Calculated properties

Within BLYP, La4Au2Ag3 (P-3m1) is found to have a calculated bandgap energy of 0.00 eV.

Within hybrid DFT (HSE06), a (11-20) slab of LaIrGe (P6_3/mmc) (6.4 Å film) is found to have an electronic density of states near the Fermi level (within about 0.2 eV) of 0.836 states/eV per atom.

Within WC, Cr substituting for V in CaV2O6 (C2/m) (16.7% Cr) is found to have a calculated maximum gap around the Fermi energy of 1.641 eV and a calculated highest occupied to lowest unoccupied eigenvalue gap of 0.752 eV.

C substituting for O (5-fold site) in Ca2SnO4 (Pbam) (1 in 32) was studied in SevenNet-0+D3(BJ) (machine-learned potential), where its energy of substitution equals 8.07 eV.